First-principles data

| Formula | Space group | Method | Remark | Mixing energy relative to GaAlNAs and GaBNAs in the P3m1 structure [meV per atom] |
|---|---|---|---|---|
| Ga4AlB3N4As4 | P3m1 | PBE | doubtful: it includes the strain energy of another functional's geometry | 45.53 |